Simulation summary

crystal & space group & system & theory & energy measured from that of the C2 ordering with an unlike-pair fraction of 62% [meV per atom] \\
\hline
Ga4Al3As7 & C2 & C2 order with 48% unlike pairs & SevenNet-0+D3(BJ) (machine-learned potential) & 2.843 \\